Computed values

Formula & Symmetry & Theory & Elastic shear modulus [GPa] & Young modulus [GPa] & ν & Mass per unit volume [g/cm3] & Hydrostatic bulk modulus [GPa] & A^U \\
\hline
IrTa(PO4)3 & P1 & DFT (r2SCAN) & 43.4 & 106 & 0.22 & 4.80 & 64.0 & 0.77 \\
ScHf₂TiP₄ & No. 10 & DFT (r2SCAN) & 85.1 & 207 & 0.22 & 6.80 & 123 & 0.79 \\
CaAgAs & No. 189 & DFT (r2SCAN) & 40.5 & 101 & 0.25 & 5.77 & 66.6 & 0.01 \\
SrPd₂AsP & No. 107 & DFT (r2SCAN) & 46.0 & 120 & 0.30 & 7.20 & 99.4 & 0.27 \\
MgRu₄Sn₃ & No. 139 & DFT (r2SCAN) & 101 & 257 & 0.27 & 10.2 & 184 & 0.00 \\
Ag₆ZnAl & No. 187 & DFT (r2SCAN) & 24.9 & 69.5 & 0.39 & 9.29 & 107 & 0.79 \\
V6RhAl & Pm-3 & DFT (r2SCAN) & 91.7 & 239 & 0.30 & 6.72 & 204 & 0.17 \\
CaMgGa3 & I-4m2 & DFT (r2SCAN) & 41.8 & 100 & 0.20 & 4.40 & 55.6 & 0.13 \\
C₂H₂AgClN₂S₂ & No. 19 & r²SCAN+rVV10 & 7.8 & 20.8 & 0.34 & 2.90 & 19.1 & 7.7 \\
SrGa₂P₂ & No. 10 & DFT (r2SCAN) & 47.5 & 114 & 0.20 & 4.29 & 64.1 & 0.55 \\
Tl₃FeCl₅ & No. 97 & r²SCAN+U+rVV10 & 10.1 & 26.6 & 0.31 & 5.69 & 23.6 & 0.57 \\
SrRu₂GeAs & No. 107 & DFT (r2SCAN) & 59.4 & 146 & 0.23 & 7.56 & 82.1 & 0.69 \\